orthorhombic barium germanate [P2_12_12_1], gap: G0W0; the Bethe-Salpeter equation (on r2SCAN's bands, from G0W0's gap); computed optical gap (first bright exciton, based on the G₀W₀ band gap): 5.98 eV
orthorhombic Ca2Pt2Cd [Immm]; GGA-PBEsol; phonon-limited TCR at 300 K: 0.35 % per K
hexagonal HgAlO2 [P6_3/mmc]; r²SCAN; atomic volume: 12.1 Å³/atom
tetragonal Li2ZnSiS4 [I-4]; r²SCAN; electron effective mass m*: 0.52 m_e
monoclinic CaY2Te3 [C2/m]; r2SCAN+rVV10; net magnetization: 0.00 μB/atom
tetragonal WSeBr4 [I4]; r2SCAN+rVV10; D_calc: 5.15 g cm⁻³; energy relative to competing phases: 29 meV/atom; E_coh: 3.33 eV atom⁻¹
wurtzite lithium bromide [P6_3mc]; r²SCAN; largest squared coupling factor of the longitudinal thickness mode: 5.5 %; maximum longitudinal piezoelectric coefficient d33: 16.2 pC/N; largest e33 over all crystal orientations: 0.28 C/m²; highest longitudinal piezoelectric g constant: 325.8 mV m/N; hydrostatic charge constant (dh): 0.2 pC/N; max. piezoelectric shear coefficient d_shear: 22.0 pC/N
tetragonal Li2BaGeSe4 [I-42m]; r2SCAN+rVV10 with independent particles and HSE06's gap, at 589 nm; Δn at 589 nm (for hν < direct Eg): 0.035; refractive index at 589 nm (for photon energies below the direct gap): 2.45
tetragonal Tl2SnTe5 [I4/mcm]; r2SCAN+rVV10; net magnetization: 0.00 μB/atom
tetragonal K2Cd2SnP [P4mm]; r²SCAN; phonon contribution to the resistivity at T = 300 K along the best-conducting axis: 23.07 μΩ·cm; resistivity anisotropy ρ_max/ρ_min: 59.17; ρph(77 K) from Ziman's formula with r2SCAN: 7.61 μΩ·cm; phonon-limited (1/ρ)(dρ/dT) at T = 300 K from r2SCAN: 0.34 % per K; electron transport lifetime τtr at 300 K (Drude model, r2SCAN): 12.2 fs; unscreened plasma frequency ωp from the r²SCAN functional: 3.42 eV
tetragonal ThAu2Al2 [I4/mmm]; PBEsol, Reuss's bound at 300 K; Reuss-averaged bulk modulus at 300 K (PBEsol): 123 GPa
PaRhGa2 [Cmcm]; GGA-PBEsol; square-wire resistivity ρ (w = 8 nm, T = 300 K): 51.6 μΩ·cm